Simulation summary

crystal & space group & functional & remark & result \\
\hline
Cs$_3$SbSe$_4$ & R3c, rhombohedral & DD-r2SCANH with spin-orbit coupling & - & calculated E$_{gap}$ 3.53 eV \\
TlLaMo2O8 & I-4 & DFT-r2SCAN & - & magnetic moment per atom 0.00 μB/atom \\
CsHgScI$_6$ & R3, rhombohedral & r2SCAN+rVV10, averaged at 300 K & - & average hole effective mass 2.14 m0 \\
Li$_2$TbGa & Fm$\bar{3}$m, cubic & DFT-r2SCAN & 4f moments left out & magnetic moment per atom 0.00 μB/atom \\
KBaNbO$_4$ & Aem2, orthorhombic & DFT-HSE06 & - & calculated E$_{gap}$ 3.17 eV \\
SbCl$_2$F & P$\bar{1}$, triclinic & r2SCAN+rVV10 & - & magnetic moment per atom 0.00 μB/atom \\
LiMg$_2$Bi & Fm$\bar{3}$m, cubic & r2SCAN, from the optical spectrum & - & Drude plasma frequency 5.26 eV \\
Ti$_2$Ta$_2$Cu$_3$ & P6/mmm, hexagonal & DFT-PBE & - & mass density 10.35 g cm⁻³; E$_{compound}$ − E$_{competing}$ phases 47 meV atom⁻¹; atomisation energy per atom 5.39 eV per atom; electronic density of states at the Fermi level N(E$_F$) 1.12 per eV per atom \\